Crystal & Space group & Case & Theory & Remark & Result \\
\hline
zb-AlN:Be,Ge with Be on 8.33% and Ge on 8.33% of cation sites & - & zero pressure, one Al₄₀Be₄Ge₄N₄₈ SQS & DFT-PBEsol & not checked against measurements & a 4.352 Å \\
hafnon (HfSiO₄) & - & Ce dopant on a Hf site (CeHf) & DFT-HSE06 & - & d_min(Ce–O), q = 0 2.21 Å; Ce off-site displacement, q = 0 0.00 Å; d_min(Ce–O), q = -1 2.28 Å; Ce off-site displacement, q = -1 0.00 Å \\
beta-Ga₂O₃ & C2/m, #12 & pair made of a Ca dopant on a Ga site and a missing O atom (CaGa–VO), charge +3, spin 1, on the Ga site with 4 O at a mean 1.84 Å and the O site with 3 Ga at a mean 1.91 Å, about C1 symmetry, nucleus: O with 2 Ga at 1.91 to 2.07 Å and 1 Ca at 2.37 Å, with the most spin, mean of 2 alike & r²SCAN on HSE06 geometries & - & ¹⁷O quadrupole coupling constant -10.7 MHz; net spin within the atom's Voronoi cell 0.748 electrons \\
cubic OsAl & Pm-3m, #221 & free-standing (100) nanofilm (thickness 1.05 nm), 7 atomic planes, both outermost planes Al, [010] transport at 300 K & DFT-r2SCAN & not checked against measurements & ballistic conductance per unit width at E − EF = -0.2 eV 13.6 G₀/nm; ballistic conductance per unit width at E − EF = -0.1 eV 13.6 G₀/nm; ballistic conductance per unit width at E − EF = +0.1 eV 10.4 G₀/nm; ballistic conductance per unit width at E − EF = +0.2 eV 8.13 G₀/nm \\